Task: estimate the r²SCAN on r²SCAN+rVV10 geometries result for a surface Hf atom (bonded to 7 O, and to N of the adsorbate; 1.9 Å below the adsorbate-free surface's top heavy atom) beside reacted W(NtBu)2(NMe2)2 (turned into C12H31N4OW (with OH from the slab, on Hf and O)) on hydroxylated monoclinic HfO2(-111), with 2.3 terminal OH and 2.3 bridging OH per nm² (coverage 0.57 per nm²) (remark: other products may be lower).
Answer: Hf Bader charge (ground state) 2.63 e and Bader charge on core-ionised Hf, counting the hole's positive charge 2.74 e